monoclinic Ac1 I4 Tl1 in C2/m was studied in r²SCAN+rVV10, where its average net Bader charge per Tl atom equals 0.60 e, its average net Bader charge per Ac atom equals 2.04 e and its average net Bader charge per I atom equals -0.66 e.
LaCuZnSi2 in I-4m2 was studied in r2SCAN meta-GGA, where its minimum Si–Si interatomic distance equals 2.40 angstrom, its Cu–Si nearest-neighbor distance equals 2.47 angstrom, its Zn–Si nearest-neighbor distance equals 2.47 angstrom and its La–Si nearest-neighbor distance equals 3.21 angstrom.
tetragonal Mn2 Pt9 Sn1 in P4/mmm was studied in r2SCAN meta-GGA, where its local magnetic moment on Mn equals 4.10 μ_B.
tetragonal B1 Hf1 In1 Zr2 in P4/mmm was studied in r2SCAN meta-GGA, where its volume equals 20 Å^3/atom.
Within r²SCAN shifted to the HSE06 gap, monoclinic Ba4 Ga2 O7 in P2_1/c is found to have a direct absorption onset at α = 1 μm⁻¹ of 5.14 eV, a calculated E_onset − Eg of 0.09 eV, a direct absorption onset at α = 10 μm⁻¹ of 5.96 eV, a direct-transition absorption coefficient α(589 nm) of 0.00 per μm and an ideal solar cell efficiency for a 0.5 μm thick absorber with direct absorption only of 0.0 %.
Within r2SCAN meta-GGA, tetragonal Al2 Ir2 Mn1 Ti2 Zn1 in P-4m2 is found to have a volume of 14 Å^3/atom.
Within r²SCAN+rVV10, Fr2KGdBr6 in Fm-3m is found to have an electron effective mass for density of states calculations of 24 m_e, an electron effective density of states (Nc) at room temperature of 2.9e+21 cm^-3, an energy separation to the next conduction band of the same spin of 0.05 eV, an energy separation to the opposite-spin conduction band minimum of 0.92 eV, a hole effective mass mh* of 2.4 m_e and a m*_DOS,h of 8.2 m_e.
Au8AlSn2 in C2/m was studied in r2SCAN meta-GGA, where its electron occupation of the 5p subshell per tin atom equals 2.7 and its occupied Sn 5p band centre relative to EF equals -3.60 eV.
Within r2SCAN meta-GGA, cubic Cu4 In1 Tb1 in F-43m is found to have a minimum Cu–Cu interatomic distance of 2.53 angstrom, a Cu–In nearest-neighbor distance of 2.98 angstrom and a Tb–Cu nearest-neighbor distance of 2.98 angstrom.
Within r²SCAN shifted to the HSE06 gap, orthorhombic Ag8 Ge1 S6 in Pmn2_1 is found to have a RI at 589 nm (along a) of 2.96, a refractive index nb at 589 nm of 2.88 and a refractive index for 589 nm light polarised parallel to the c-axis of 2.90.
Within r2SCAN meta-GGA, orthorhombic Al1 La3 O6 in Cmc2_1 is found to have an energy separation between the two highest valence bands of 0.01 eV.
monoclinic Cd1 Cl8 Pb2 Sr1 in P2/m was studied in r2SCAN meta-GGA, where its r2SCAN Eg w/o SOC equals 3.66 eV.
orthorhombic P1 Pd8 Sr2 in Amm2 was studied in r2SCAN meta-GGA, where its imaginary part of the interband dielectric function at 3 eV equals 9.5 and its imaginary part of the interband dielectric function at 5 eV equals 4.6.
Within HSE06 hybrid DFT, rhombohedral H1 Li7 N2 in R-3m is found to have a calculated bandgap of 1.7 eV.
orthorhombic Bi1 Ca5 in Cmmm was studied in r2SCAN meta-GGA, where its calculated band gap with SOC equals 0.00 eV.
Within r2SCAN meta-GGA, CaNiRuGa2 in I-4m2 is found to have a bulk modulus B of 92 GPa.
Within r²SCAN+rVV10, tetragonal Mg3 Mn1 Te4 in P-4m2 is found to have a bulk modulus B of 40 GPa.
tetragonal C1 Mo2 Si2 Th1 in P4/mmm was studied in r2SCAN meta-GGA, where its orbital-resolved DOS at EF for Th 6d (eV⁻¹ per Th atom) equals 0.31, its orbital-resolved DOS at EF for Th 5f (eV⁻¹ per Th atom) equals 0.21, its orbital-resolved DOS at EF for Mo 4d (eV⁻¹ per Mo atom) equals 0.73, its orbital-resolved DOS at EF for Si 3p (eV⁻¹ per Si atom) equals 0.14 and its orbital-resolved DOS at EF for C 2p (eV⁻¹ per C atom) equals 0.12.
cubic Ag1 Br6 Fr2 Ho1 in Fm-3m was studied in r²SCAN+rVV10, where its E_form equals -1.8 eV atom⁻¹.
Within r²SCAN+rVV10, CoPdTe4 in C2/m (remark: metallic, and in good metals electrons carry most of the heat) is found to have a Pugh's ratio B/G of 2.04, a longitudinal sound velocity of 3.42 km s⁻¹, a transverse speed of sound of 1.86 km s⁻¹, a mean sound speed of 2.08 km s⁻¹, a Debye temp. of 216 K and a minimal lattice thermal conductivity (k_min) of 0.48 W/m·K.
trigonal Be2 H8 Mg1 Pu1 in P-3 was studied in r2SCAN meta-GGA, where its density of states at the Fermi level with spin-orbit coupling equals 0.13 per eV per atom.
Within r²SCAN+U, cubic Ce1 Cr4 Mn3 O12 in Im-3 is found to have an electron occupation of the 3d subshell per chromium atom of 4.1, a mean energy of the filled chromium 3d states measured from the valence band edge of -3.70 eV, an electron occupation of the 2p subshell per oxygen atom of 5.0 and a mean energy of the filled oxygen 2p states measured from the valence band edge of -4.89 eV.
Within r2SCAN meta-GGA, monoclinic As1 Co1 Zr2 in P2_1/m is found to have a second-order elastic constant C46 of 8.9 GPa.
BiMgGa2O6 in C2/c was studied in r2SCAN meta-GGA, where its second-order elastic constant C46 equals 13.7 GPa.
BaGaSb3 in Cc was studied in r²SCAN+rVV10, where its Ga quadrupolar coupling magnitude equals 13.7 MHz and its Ga NQR frequency ν_NQR (highest line) equals 7.68 MHz.
CuAu2F8 in P21/c was studied in HSE06 hybrid DFT, where its calculated lowest direct bandgap equals 3.82 eV and its calculated band gap with SOC equals 3.81 eV.
hexagonal Ca2 Pd1 in P-62m was studied in r2SCAN meta-GGA, where its average net Bader charge per Ca atom equals 1.23 e and its average net Bader charge per Pd atom equals -2.46 e.
orthorhombic Nd1 Ni1 Si2 in Cmcm was studied in r2SCAN meta-GGA, where its free-carrier plasma energy without interband screening equals 4.65 eV, its lowest unscreened intraband plasma energy over electric-field directions equals 3.64 eV, its lowest plasmon energy equals 16.18 eV, its total solar absorptance of an opaque surface equals 46 %, its T_vis of a 10 nm film equals 27 % and its hyperbolic bandwidth equals 0.00 eV.
Sc2IrGa2 in P4/mbm was studied in r2SCAN meta-GGA, where its EFG Vzz (Sc) equals -1.86 ×10²¹ V/m², its EFG asymmetry (Sc) equals 0.04, its Sc quadrupolar coupling magnitude equals 9.88 MHz, its Sc NQR frequency ν_NQR (highest line) equals 2.12 MHz, its EFG Vzz (Ga) equals -2.90 ×10²¹ V/m² and its EFG asymmetry (Ga) equals 0.72.
Within r2SCAN meta-GGA, tetragonal Ag1 Rh2 Y2 in P4/mbm is found to have an Y–Rh nearest-neighbor distance of 2.78 angstrom and a Rh–Ag nearest-neighbor distance of 2.87 angstrom.
Within r2SCAN meta-GGA, cubic Ga12 Ru1 Sc4 in Im-3m is found to have a second-order elastic constant C11 of 165 GPa, a second-order elastic constant C12 of 62.7 GPa and a second-order elastic constant C44 of 35.5 GPa.
Within r²SCAN+U, tetragonal O6 Sb1 V2 in P4_2nm is found to have an electron effective mass in the ab plane of 6.9 m_e and an effective electron mass in the c direction of 32 m_e.